r2SCAN+U+rVV10 run on Cs3W2NCl10 (I4/mmm, No. 139) finished: electron mass (in the ab plane) = 1.6 m_e
r2SCAN+rVV10 run on Rb2La2PaSe6 (C2/m, No. 12) finished: electron mass (along b) = 2.7 m_e, electron mass (at 3° from a) = 3.0 m_e, electron mass (at 3° from the normal to the ab plane) = 15 m_e
DFT-r2SCAN run on TlYZnS3 (Cmcm, No. 63) finished: electron mass (along a) = 0.58 m_e, electron mass (along b) = 1.0 m_e, electron mass (along c) = 1.1 m_e
DFT-r2SCAN run on CaZnSnO4 (Imma) finished: electron mass (along b) = 0.31 m_e, electron mass (along c) = 0.35 m_e, electron mass (along a) = 0.38 m_e
DFT-r2SCAN run on Cs2PbPuO6 (C2/m) finished: electron mass (along b) = 15 m_e, electron mass (at 25° from the normal to the ab plane) = 36 m_e
DFT-r2SCAN run on Rb2Zn3F8 (C2/m, No. 12) finished: electron mass (along b) = 0.51 m_e, electron mass (along c) = 0.52 m_e, electron mass (normal to the bc plane) = 0.61 m_e
r2SCAN+U run on PbZnCoF6 (P-31c, No. 163) finished: electron mass (in the ab plane) = 10 m_e, electron mass (along c) = 24 m_e
DFT-r2SCAN run on La2Bi2Ti3O12 (I4/mmm, No. 139) finished: electron mass (in the ab plane) = 0.44 m_e
r2SCAN+U run on Tl2Nb6VCl18 (R-3) finished: electron mass (in the ab plane) = 19 m_e, electron mass (along c) = 21 m_e
r2SCAN+rVV10 run on EuIBr (Pnma, No. 62) finished: electron mass (along b) = 0.47 m_e, electron mass (along a) = 0.50 m_e, electron mass (along c) = 0.57 m_e
r2SCAN+U run on Sr6YMn(BO3)6 (P-1) finished: electron mass (along a) = 16 m_e
DFT-r2SCAN run on perovskite-type cadmium metagermanate finished: electron mass (along b) = 0.23 m_e, electron mass (along a) = 0.23 m_e, electron mass (along c) = 0.24 m_e
DFT-r2SCAN run on BaCu2Se2 (I4/mmm, No. 139) finished: electron mass (in the ab plane) = 0.22 m_e, electron mass (along c) = 5.7 m_e
r2SCAN+rVV10 run on La3YSe6 (P2_1/c, No. 14) finished: electron mass (at 2° from a) = 1.4 m_e, electron mass (along b) = 2.1 m_e, electron mass (at 2° from the normal to the ab plane) = 2.4 m_e
DFT-r2SCAN run on CsNpO4 (P4/mmm, No. 123) finished: electron mass (in the ab plane) = 8.8 m_e
r2SCAN+rVV10 run on Gd2Cl5 (P2_1/m, No. 11) finished: electron mass (along b) = 28 m_e
DFT-r2SCAN run on Y6Al2SiS14 (P3, No. 143) finished: electron mass (in the ab plane) = 1.9 m_e, electron mass (along c) = 1.2 m_e
DFT-r2SCAN run on Li4CrPu3S8 (R-3m, No. 166) finished: electron mass (in the ab plane) = 1.5 m_e, electron mass (along c) = 2.1 m_e
r2SCAN+U run on KAg2UCl8 (P-1, No. 2) finished: electron mass (at 11° from [011]) = 5.6 m_e, electron mass (at 3° from a) = 12 m_e
r2SCAN+rVV10 run on GdAuTe2 (P-42_1m, No. 113) finished: electron mass (in the ab plane) = 0.22 m_e, electron mass (along c) = 0.62 m_e
DFT-r2SCAN run on LiBi4Nb3O14 (C2/c, No. 15) finished: electron mass (at 4° from a) = 2.3 m_e, electron mass (at 4° from the normal to the ab plane) = 3.5 m_e, electron mass (along b) = 7.7 m_e
r2SCAN+U run on K3FeAs2O6 (P-3m1, No. 164) finished: electron mass (in the ab plane) = 4.3 m_e
DFT-r2SCAN run on Ca3CeNp2N6 (C2/m, No. 12) finished: electron mass (along b) = 6.5 m_e, electron mass (along c) = 42 m_e
DFT-r2SCAN run on CsTlZnF4 (P21/m) finished: electron mass (along b) = 0.45 m_e, electron mass (at 2° from a) = 0.54 m_e, electron mass (at 2° from the normal to the ab plane) = 8.7 m_e
DFT-r2SCAN run on Rb6Si10O23 (Amm2, No. 38) finished: electron mass (along c) = 0.48 m_e, electron mass (along b) = 0.48 m_e, electron mass (along a) = 0.50 m_e
r2SCAN+U run on Na2SrV3O9 (P2_1/c, No. 14) finished: electron mass (at 4° from the normal to the bc plane) = 4.1 m_e
r2SCAN+rVV10 run on C9H13N5O3 (P-1, No. 2) finished: electron mass (at 9° from a) = 4.3 m_e, electron mass (at 6° from the normal to the ac plane) = 16 m_e, electron mass (at 8° from the normal to the ab plane) = 24 m_e
r2SCAN+rVV10 run on HgHI (C2) finished: electron mass (along b) = 0.50 m_e, electron mass (normal to the bc plane) = 0.69 m_e, electron mass (along c) = 3.4 m_e
r2SCAN+U+rVV10 run on RbBiMn2Cl8 (P-1, No. 2) finished: electron mass (at 3° from [1−10]) = 0.97 m_e, electron mass (at 13° from [111]) = 5.2 m_e, electron mass (at 8° from [11−1]) = 18 m_e
r2SCAN+rVV10 run on hexagonal antiperovskite Ba3BiN finished: electron mass (in the ab plane) = 0.34 m_e, electron mass (along c) = 1.4 m_e
DFT-r2SCAN run on Sr3Ga2N4 (Pnna, No. 52) finished: electron mass (along b) = 0.26 m_e, electron mass (along c) = 0.28 m_e, electron mass (along a) = 0.33 m_e
DFT-r2SCAN run on Sr2MnCrN4 (Pmmn) finished: electron mass (along b) = 0.77 m_e, electron mass (along a) = 1.6 m_e, electron mass (along c) = 7.0 m_e